DFT results

Task: estimate the r²SCAN result for a Ta atom occupying an Ag lattice site in chalcopyrite silver indium selenide (1 in 8).
Answer: substitution energy 2.38 eV

Q: What does HSE06 give for a Ge atom occupying a Ga lattice site in ordered In0.5Ga0.5As0.5Sb0.5 [#31] (1 in 8)?
A: The substitution energy is 1.42 eV.

Task: estimate the HSE06 result for Si substituting for Ge in Nb4GeC2Sb [P-6m2] (1 in 4).
Answer: substitution energy 0.01 eV

Q: What does HSE06 give for a Sb atom occupying a Cd lattice site (site 5 of 5) in ordered Cd0.5Zn0.5S0.8Te0.2 [#1] (1 in 10)?
A: The substitution energy is 2.95 eV.

Task: estimate the SevenNet-l3i5 (machine-learned potential) result for Mg substituting for Zn in Cu2ZnGeTe4 [I-42m] (1 in 4).
Answer: substitution energy -0.68 eV

Task: estimate the PBEsol result for a Pb atom occupying an In lattice site in InSnSb [#156] (1 in 9) (remark: doubtful).
Answer: substitution energy 0.23 eV

Task: estimate the GAM result for a Br atom occupying a Te lattice site (6-fold site) in sulphotsumoite (Bi3Te2S) (1 in 12) (remark: doubtful: it includes the strain energy of another functional's geometry).
Answer: substitution energy -0.83 eV

Q: What does r²SCAN+rVV10 give for a Sb atom occupying an As lattice site (site 3 of 3) in Y2CoNi3As4 [#21] (1 in 12) (remark: doubtful: it includes the strain energy of another functional's geometry)?
A: The substitution energy is 0.68 eV.

Task: estimate the PBEsol result for substitutional vanadium in face-centered cubic palladium (1 in 27).
Answer: substitution energy -1.79 eV

Q: What does HSE06 give for a Bi atom occupying a Mo lattice site (3-fold site) in MoReS3Te [#6] (1 in 4) (remark: doubtful: it includes the strain energy of another functional's geometry)?
A: The substitution energy is 4.15 eV.

Task: estimate the r²SCAN+SOC result for a W atom occupying a Ti lattice site (site 2 of 2) in Ti3NbGe8 [#21] (1 in 6) (remark: doubtful: it includes the strain energy of another functional's geometry).
Answer: substitution energy 2.02 eV

Task: estimate the PBEsol result for a Ge atom occupying a Ga lattice site in ordered In0.75Ga0.25P [#115] (1 in 4) (remark: doubtful).
Answer: substitution energy 1.18 eV

Task: estimate the HSE06 result for a Sb atom occupying an Ag lattice site (site 2 of 2) in AuAg2GeSe4 [#82] (1 in 8).
Answer: substitution energy -0.60 eV

Q: What does r²SCAN+D3(BJ) give for Zn substituting for Cu in CuH6N2Br [C2/c] (1 in 4)?
A: The substitution energy is 1.25 eV.

Task: estimate the MACE-MPA-0 (machine-learned potential) result for a Ga atom occupying a Zn lattice site (site 3 of 4) in ordered Cd0.5Zn0.5S0.875Se0.125 [#156] (1 in 12).
Answer: substitution energy 0.59 eV

Task: estimate the SevenNet-l3i5 (machine-learned potential) result for an O atom occupying a F lattice site in potassium tetrafluoropalladate(II) [#123] (1 in 16).
Answer: substitution energy 2.61 eV

Task: estimate the r²SCAN+SOC result for Ga substituting for Sn (4-fold site) in Pt2AgSn4 [R-3m] (1 in 16) (remark: doubtful: it includes the strain energy of another functional's geometry).
Answer: substitution energy -0.25 eV

Q: What does r²SCAN+D3(BJ)-ATM give for O substituting for F (6-fold site) in K2ZnF4 [I4/mmm] (1 in 20)?
A: The substitution energy is 3.81 eV.

Q: What does HSE06 give for a Li atom occupying a Si lattice site in Ru2Si [#62] (1 in 8)?
A: The substitution energy is 3.18 eV.

Task: estimate the MACE-MPA-0 (machine-learned potential) result for a N atom occupying an O lattice site (next to 1 Be) in K2BeO2 [#14] (1 in 16).
Answer: substitution energy 5.54 eV

Task: estimate the mBEEF result for a Hf atom occupying a Ta lattice site in Ti5Ta [#189] (1 in 6) (remark: doubtful: it includes the strain energy of another functional's geometry).
Answer: substitution energy -0.24 eV

Task: estimate the PET-OMat-S+D3(BJ) (machine-learned potential) result for a Ge atom occupying an As lattice site (site 1 of 3) in ordered In0.4Ga0.6As0.6Sb0.4 [#8] (1 in 9).
Answer: substitution energy 0.65 eV

Task: estimate the optB86b-vdW result for a S atom occupying an O lattice site (site 1 of 2) in MgAl2TiO6 [#146] (1 in 24) (remark: doubtful: it includes the strain energy of another functional's geometry).
Answer: substitution energy 5.31 eV

Q: What does r²SCAN+D3(BJ) give for an O atom occupying a F lattice site in K3H2F [#139] (1 in 9)?
A: The substitution energy is 4.13 eV.